First-principles data

| Formula | Symmetry | System | Method | Electronic density of states near the Fermi level (within about 0.2 eV) [states/eV per atom] | DOS spin polarization near EF [%] | Largest local magnetic moment (spin contribution) [Bohr magnetons] |
|---|---|---|---|---|---|---|
| Rh-Ni-Cu compound RhNiCu₂ | C2/m | (010) face, 6.4 Å film | DFT-PBEsol | 1.272 | -39.78 | 0.719 |